DFT results

Calculations on InPd₃Se₂Sn in R3̄m, No. 166 with HSE06 yield a DOS within ~0.2 eV of EF of 0.402 states/eV per atom. With HSEsol, we obtain for 2H-S₂Ta in P6₃/mmc, No. 194 (under biaxial strain of -1.5% in the (0001) plane) a DOS within ~0.2 eV of EF of 0.601 states/eV per atom. Calculations on HfSeTe in P3m1, No. 156 (pressurized to 1.5 GPa) with LDA yield a DOS within ~0.2 eV of EF of 0.278 states/eV per atom. With PBEsol, we obtain for Al₅Ir₃ in P2/m, No. 10 (using the Ag₃Al₅ cell parameters) a DOS within ~0.2 eV of EF of 0.520 states/eV per atom. With HISS, we obtain for ordered Si₀.₅Sn₀.₅ in P3m1, No. 156 a DOS within ~0.2 eV of EF of 0.111 states/eV per atom. Calculations on GaMo₆Pt in Pm3̄, No. 200 with HSE06 (remark: doubtful) yield a DOS within ~0.2 eV of EF of 0.443 states/eV per atom. With PBEsol, we obtain for Eu2Co4AsP3 in Amm2 (remark: doubtful) a DOS within ~0.2 eV of EF of 1.126 states/eV per atom. Calculations on PtS₂Se₄Ti₂ in P3m1, No. 156 (using the Sn₂PtS₂Se₄ cell parameters) with LDA yield a DOS within ~0.2 eV of EF of 0.491 states/eV per atom. Calculations on Hf₄N₂PSn in P6̄m2, No. 187 with HSE06 yield a DOS within ~0.2 eV of EF of 0.236 states/eV per atom, a G_VRH of 103.5 GPa, a modulus of elasticity (Hill average) of 260.0 GPa, an elastic stiffness constant C11 of 290.3 GPa, an elastic stiffness constant C12 of 114.5 GPa and an elastic stiffness constant C13 of 118.5 GPa. With LDA (VWN), we obtain for ordered HgS₀.₂Se₀.₈ in I4/mmm, No. 139 a DOS within ~0.2 eV of EF of 0.480 states/eV per atom. Calculations on NiV₅ in Cmmm, No. 65 (pressurized to 3 GPa) with rev-vdW-DF2 yield a DOS within ~0.2 eV of EF of 1.229 states/eV per atom. With PBEsol, we obtain for L12 Pd₃Pt in Pm3̄m, No. 221 a DOS within ~0.2 eV of EF of 1.871 states/eV per atom. With PBEsol, we obtain for Cr₃W₅ in Im3̄m, No. 229 a DOS within ~0.2 eV of EF of 0.569 states/eV per atom, a G_VRH of 147.4 GPa, a modulus of elasticity (Hill average) of 380.8 GPa, an elastic stiffness constant C11 of 533.2 GPa, an elastic stiffness constant C12 of 190.7 GPa and an elastic stiffness constant C44 of 133.3 GPa. Calculations on AgCu3Ga2 in P3m1 with PBEsol yield a DOS within ~0.2 eV of EF of 0.293 states/eV per atom, a polarization-averaged intraband plasma energy of 8.141 eV, a free-carrier plasma energy in the ab plane of 8.298 eV, a Drude plasma energy ħω_p along the c axis of 7.818 eV, a bulk resistivity × MFP, directional mean of 8.123 10⁻¹⁶ Ω m² and a bulk resistivity × MFP, basal plane of 7.491 10⁻¹⁶ Ω m². Calculations on Al₂MgSrZn₂ in P3̄m1, No. 164 with HSE06 yield a DOS within ~0.2 eV of EF of 0.347 states/eV per atom. Calculations on BCo in P6̄m2, No. 187 with LDA yield a DOS within ~0.2 eV of EF of 0.393 states/eV per atom and an average Fermi velocity of 2.321 10⁵ m/s. With HSE12, we obtain for W3Rh5 in Amm2 (remark: doubtful: the average over energy may be far from the value at the Fermi level itself, and can even change the other way) a DOS within ~0.2 eV of EF of 0.460 states/eV per atom. Calculations on LiVPd2 in P4/mmm with HISS yield a DOS within ~0.2 eV of EF of 0.608 states/eV per atom and an average Fermi velocity of 5.143 10⁵ m/s. Calculations on orthorhombic Cu₃Ge (under biaxial strain of +0.75% in the (001) plane) with MS0 yield a DOS within ~0.2 eV of EF of 0.263 states/eV per atom. Calculations on Ba2IrO6 in Fm-3m with TM yield a DOS within ~0.2 eV of EF of 0.623 states/eV per atom. With vdW-DF3-opt2, we obtain for AlHfSe in P4/nmm, No. 129 a DOS within ~0.2 eV of EF of 0.439 states/eV per atom. With MGGAC, we obtain for NSc₆Sn₂ in Fm3̄m, No. 225 a DOS within ~0.2 eV of EF of 1.088 states/eV per atom. With r2SCAN, we obtain for Ni₅Sc in F4̄3m, No. 216 (under biaxial strain of -0.8% in the (111) plane) a DOS within ~0.2 eV of EF of 1.281 states/eV per atom, an E(ε) − E(0) of 1.615 meV atom⁻¹ and a direction-averaged in-plane stress σip (positive for tension) of -2.801 GPa. Calculations on Ag₂MgSe₄Sn in P4̄2m, No. 111 (under uniaxial strain of -3% in the [001] direction) with LDA yield a DOS within ~0.2 eV of EF of 0.108 states/eV per atom. With r2SCAN, we obtain for PtTi₄Zn in Cmmm, No. 65 a DOS within ~0.2 eV of EF of 0.821 states/eV per atom. With HSE06, we obtain for AlRu₃Sc₂ in Cmmm, No. 65 a DOS within ~0.2 eV of EF of 0.505 states/eV per atom, a G_VRH of 76.35 GPa, a modulus of elasticity (Hill average) of 199.4 GPa, a polycrystalline Poisson's ratio ν (Hill average) of 0.306, an aggregate compressional wave velocity VP of 5.963 km s⁻¹ and a polycrystalline shear wave velocity of 3.153 km s⁻¹. With OFR2, we obtain for MgLa3Y2 in P4/mmm (+1.5% uniaxial strain along [110]) a DOS within ~0.2 eV of EF of 1.466 states/eV per atom, an E(ε) − E(0) of 0.505 meV atom⁻¹ and an axial stress under uniaxial loading (tensile positive) of 0.317 GPa. With r2SCAN-L, we obtain for AuIn₂ in Fm3̄m, No. 225 (under biaxial strain of -0.5% in the (110) plane) a DOS within ~0.2 eV of EF of 0.355 states/eV per atom, an average Fermi velocity of 11.51 10⁵ m/s, an E(ε) − E(0) of 0.129 meV atom⁻¹ and a direction-averaged in-plane stress σip (positive for tension) of -0.164 GPa. Calculations on B₆MgNb₂ in P6/mmm, No. 191 with PBEsol yield a DOS within ~0.2 eV of EF of 0.160 states/eV per atom, a G_VRH of 236.3 GPa, a modulus of elasticity (Hill average) of 541.1 GPa, an elastic stiffness constant C11 of 609.5 GPa, an elastic stiffness constant C12 of 79.16 GPa and an elastic stiffness constant C13 of 114.0 GPa. With r2SCAN, we obtain for AuGa₂La₃ in P4/mmm, No. 123 (under biaxial strain of -2.25% in the (001) plane) a DOS within ~0.2 eV of EF of 0.802 states/eV per atom, an E(ε) − E(0) of 4.369 meV atom⁻¹ and a direction-averaged in-plane stress σip (positive for tension) of -1.247 GPa. With vdW-DF3-opt1, we obtain for Cu₃SbSe₄ in I4̄2m, No. 121 a DOS within ~0.2 eV of EF of 0.353 states/eV per atom. Calculations on C₃Ge₂Si₃ in P3m1, No. 156 (sheared by +4.5% between the [112̄0] and [11̄00] axes) with HSE06 yield a DOS within ~0.2 eV of EF of 0.203 states/eV per atom, an E(ε) − E(0) of 9.918 meV atom⁻¹ and a stress in shear of 5.551 GPa.